Simulation summary

PET-OMAD-S (machine-learned potential) run on CdSiN₂ in #122 finished: formation energy = -0.69 eV per atom